Crystal, Space group, Case, Theory, Remark, Isotropic hyperfine interaction with the ²⁹Si nucleus [MHz], Silicon-29 dipolar hyperfine coupling constant (A∥ − A_iso)/2 [MHz]
diamond cubic Si, -, "B(Si)-S(Si), charge 0, spin 1/2, about C3v symmetry, nucleus: Si with 4 Si at 2.36 Å, 9.33 Å from the atom with the most spin, mean of 3 alike", r²SCAN on HSE06 geometries, "probably depends on the cell's size; rough, as it's sensitive to the k-mesh; the isotropic part lacks core polarization", -17.5, -0.20
4H-SiC, P6₃mc, "point defect Cu(Si), 4H polytype, charge 0, spin 3/2, on the hexagonal site of Si, about C3v symmetry, nucleus: Si with 4 C at 1.86 to 1.90 Å, 3.1 Å from the atom with the most spin, mean of 3 alike", PBEsol on HSE06 geometries, the isotropic part lacks core polarization, 1.95, -0.65